r²SCAN+rVV10 predicts that adsorption system of O2 on hydroxylated ZrO2(-111) (monoclinic phase), 4.5 bridging OH nm^-2 (coverage 0.75 × 10¹⁴ cm⁻², molecular state) has a closest bonding distance of adsorbate O to surface Zr of 2.71 Å and a maximum change in O–O bond length upon adsorption of 0.001 Å.